Q: What does DFT (PBEsol) give for GaAl3N4 in P3m1 (+1.6% uniaxial strain along [0001], other dimensions held)?
A: The total (electronic + ionic) dielectric constant is 9.2.

Q: What does RPBE give for tantalum vanadium carbide (Ta2VC3) in Immm, no. 71 (remark: doubtful: it includes the strain energy of another functional's geometry)?
A: The heat of formation is -0.54 eV atom⁻¹.

Q: What does DFT-LDA give for Ta in Im-3m, no. 229?
A: The compression modulus is 216 GPa.
In the lab, Ta (Im-3m) shows a bulk modulus of 193 GPa.

Q: What does MACE-MPA-0 (machine-learned potential) give for cesium bismuth vanadium chloride (Cs4BiVCl12) in P-3m1, no. 164?
A: The volume is 38.9 A^3/atom.